DFT results

Ga6AlAs6Sb (Cm)
functional: GGA-PBEsol
remark: doubtful: the gap is so narrow that the bands may be inverted
electron effective mass m*: 0.03 m_e

ordered Zr$_{0.5}$Hf$_{0.5}$Se$_2$ (No. 115), at 0.5 GPa
functional: r²SCAN
volume per atom: 23.8 Å3/atom

Mn$_2$BiAsO$_6$ (No. 36)
functional: PBE+U
volume per atom: 14.2 Å3/atom

TiAu2 (I4/mmm)
functional: GGA-PBE
density of states within about 0.2 eV of the Fermi energy: 0.585 states/eV per atom
average band velocity magnitude at E$_F$: 2.339 10⁵ m/s
spin polarisation in the vicinity of the Fermi level: 43.63 %
highest spin moment of any atom: 0.275 Bohr magnetons

Ca$_2$CoGe$_3$ (No. 191)
functional: GGA-PBE
E$_f$: 0.31 eV/atom

Ca$_2$TiRuO$_6$ (No. 123), lattice fixed to that of Sr$_2$TiRuO$_6$
functional: GGA-PBE
total magnetic moment per atom: 0.07 Bohr magnetons per atom

chalcopyrite copper gallium selenide (No. 122), ε = +3% along [110], all other strain components zero
functional: GGA-PBEsol
uniaxial stress (+ tensile, − compressive): 3.326 GPa

ordered In$_{0.875}$Al$_{0.125}$N (No. 8)
functional: GGA-PBEsol
volume per atom: 14.8 Å3/atom

AlB$_3$N$_4$ (No. 44)
functional: GFN1-xTB (tight binding)
remark: doubtful: it relaxed to a cell whose proportions differ from the given one's by over 8%
calculated energy band gap: 0.66 eV

A15 Nb$_3$Pt
functional: AM05
remark: doubtful: it includes the strain energy of another functional's geometry
E$_f$: -0.40 eV/atom

AlB2-type ThNi$_2$
functional: LDA
lowest zone-centre optic mode frequency (negative when imaginary): 92.10 cm-1

Nb$_3$ZrO$_8$ (No. 121)
functional: GGA-PBE
remark: doubtful: the cell's symmetry or starting geometry may have kept it from a lower structure
density of states within about 0.4 eV of the Fermi energy: 0.733 states/eV per atom

GST124 (No. 160)
functional: MACE-MPA-0 (machine-learned potential)
remark: doubtful: it includes the strain energy of another functional's geometry
energy difference ΔE with respect to the I-4m2 phase: -93.59 meV/atom

BiVS$_4$ (No. 187), uniaxially strained by -2.4% along [1-100]
functional: PBE+D3(BJ)
total magnetic moment per atom: 0.13 Bohr magnetons per atom

SrCa (Pm-3m)
functional: GGA-PBEsol
volume per atom: 45.5 Å3/atom

ordered SrZr$_{0.25}$Ti$_{0.75}$O$_3$ (No. 47), biaxially strained by +1% in the (010) plane
functional: r²SCAN
remark: doubtful
reciprocal of the direction-averaged inverse hole effective mass: 1.274 m_e